(11-20) trigonal Rb2LiIrH6 surface (space group No. 164), 11.8 Å thick film by HSEsol+SOC -> CBM depth below vacuum 1.5 eV